First-principles data

crystal; case; method; remark; ΔEFS vs. neutral site + NH3(g) [eV]
normal Si–Si bond in the vicinity of the Si(001)-SiO2 interface (model no. 2); 1.9 Å into the Si from interface 1, total charge 0, reaction: Si-Si + NH3 → Si-NH2 + H-Si; HSE06; "one path at one site in one model; an end point may not be fully relaxed; not checked against measurements"; 0.17